Simulation summary

orthorhombic RuTiCaSrO$_{6}$ (Pmmm, #47) by DFT-PBE (remark: doubtful: the cell and its end members may not have kept one structure) -> mixing enthalpy with respect to P4/mmm Sr$_{2}$TiRuO$_{6}$ and P4/mmm Ca$_{2}$TiRuO$_{6}$ 0.792 meV atom⁻¹